| formula | symmetry | functional | result |
|---|---|---|---|
| SbGa3Se4TeS | Cm | DFT (PBEsol) | atomic volume 26.9 Å^3/atom |
| In2Al2NSb3 | P-4m2, no. 115 | r2SCAN meta-GGA | formation enthalpy -0.02 eV atom⁻¹ |